DFT results

At the GGA-PBEsol level, K2FeSe2 (Ibam) (remark: without LO-TO splitting) shows a maximum zone-center phonon frequency (no LO-TO splitting) of 243 1/cm.
According to MACE-MPA-0 (machine-learned potential), Al₆CoCu₂Pt (P3m1) (remark: without LO-TO splitting) has a maximum zone-center phonon frequency (no LO-TO splitting) of 358 1/cm.
According to r2SCAN meta-GGA, BeHg₃SeTe₃ (Amm2) (remark: without LO-TO splitting) has a maximum zone-center phonon frequency (no LO-TO splitting) of 429 1/cm.
According to GGA-PBEsol, CuS₂Y (P3m1) (remark: without LO-TO splitting) has a maximum zone-center phonon frequency (no LO-TO splitting) of 346 1/cm.